Calculated properties

r²SCAN predicts that a dilute P solute in Y3Rh [Pnma] (remark: it replaces Rh; with a chemical potential of -2.08 eV for the replaced atom) has a ΔH_sol (elemental solute reference) of -3.35 eV. r²SCAN predicts that an isolated Mn solute atom in ThCr2Si2-type BaRu2As2 (remark: it replaces Ru; with a chemical potential of -0.48 eV for the replaced atom) has a ΔH_sol (elemental solute reference) of -0.08 eV. r²SCAN gives a dilute Mo solute in hcp Hf [P63/mmc] (remark: it replaces Hf) a ΔH_sol (elemental solute reference) of 1.21 eV, an E_sol at the solubility limit of 1.46 eV, a solute misfit volume of -7.6 Å³ per solute atom and a solute magnetic moment of 0.7 μ_B. r²SCAN predicts that a dilute Sb solute in ZrSi2 [Cmcm] (remark: it replaces Si; with a chemical potential of -0.01 eV for the replaced atom) has a ΔH_sol (elemental solute reference) of 0.78 eV. r²SCAN gives an isolated Sn solute atom in Rh (remark: it replaces Rh) a ΔH_sol (elemental solute reference) of -0.73 eV, an E_sol at the solubility limit of 0.42 eV, a solute misfit volume of 5.4 Å³ per solute atom and a strongest solute–vacancy binding energy among neighboring sites of 0.20 eV. r²SCAN gives an isolated S solute atom in rock-salt HfN [No. 225] (remark: it replaces N; with a chemical potential of -3.23 eV for the replaced atom) a ΔH_sol (elemental solute reference) of -0.20 eV. r2SCAN+rVV10 predicts that an isolated V solute atom in cubic PrAs [No. 225] (remark: it replaces Pr; with a chemical potential of -3.55 eV for the replaced atom) has a ΔH_sol (elemental solute reference) of 0.66 eV. r²SCAN predicts that a dilute Rh solute in L10 NiPt [P4/mmm] (remark: it replaces Pt; with a chemical potential of -0.22 eV for the replaced atom) has a ΔH_sol (elemental solute reference) of 0.06 eV. r²SCAN gives an isolated Al solute atom in famatinite-type Cu3AsSe4 (remark: it replaces As; with a chemical potential of -0.28 eV for the replaced atom) a ΔH_sol (elemental solute reference) of -2.76 eV. r²SCAN gives an isolated Si solute atom in rhombohedral Sc8C4N [No. 166] (remark: it replaces N; with a chemical potential of -4.0 eV for the replaced atom) a ΔH_sol (elemental solute reference) of -0.27 eV. r²SCAN predicts that an isolated Cu solute atom in cubic Ti7SiN8 [No. 225] (remark: it replaces Si; with a chemical potential of 0.0 eV for the replaced atom) has a ΔH_sol (elemental solute reference) of -0.13 eV. r²SCAN predicts that an isolated Si solute atom in orthorhombic AgAu2 [No. 71] (remark: it replaces Au; with a chemical potential of -0.04 eV for the replaced atom) has a ΔH_sol (elemental solute reference) of 0.95 eV. r²SCAN gives the dilute point defect B_Si in hexagonal Sc5Si3 [No. 193] (remark: with a chemical potential of -2.16 eV for the replaced atom) a ΔH_sol (elemental solute reference) of -0.42 eV. r²SCAN gives a dilute Cu solute in Zr3Zn3N [Fd-3m] (remark: it replaces Zn; with a chemical potential of -0.44 eV for the replaced atom) a ΔH_sol (elemental solute reference) of -0.16 eV. r²SCAN predicts that the dilute point defect B_N in tetragonal Mo2N [No. 141] (remark: with a chemical potential of -1.09 eV for the replaced atom) has a ΔH_sol (elemental solute reference) of -0.48 eV. r²SCAN predicts that an isolated Ga solute atom in orthorhombic CrNiSi [No. 62] (remark: it replaces Si; with a chemical potential of -0.9 eV for the replaced atom) has a ΔH_sol (elemental solute reference) of -0.14 eV.